Task: estimate the DFT (r2SCAN) result for a (100) film of MnCoF4 (about 10 Å thick ({110} on the underlying tetragonal axes), with Br for the outermost F).
Answer: magnetic moment 1.3 μB/atom